Simulation summary

r2SCAN meta-GGA gives Ca3WO6 (space group R-3) a hole mass (in the ab plane) of 4.8 m_e and a hole mass (along c) of 6.7 m_e. r²SCAN+rVV10 gives C11H14Ag2I3NS2 (space group P-1) a hole mass (along a) of 1.3 m_e. r²SCAN+rVV10 predicts that C8H10CdCl2N4 (space group Pc) has a hole mass (at 19° from the normal to the bc plane) of 2.0 m_e, a hole mass (along b) of 8.9 m_e and a hole mass (at 19° from c) of 40 m_e. r²SCAN+rVV10 predicts that K4MgCl6 (space group R-3c, rhombohedral) has a hole mass (in the ab plane) of 14 m_e and a hole mass (along c) of 30 m_e.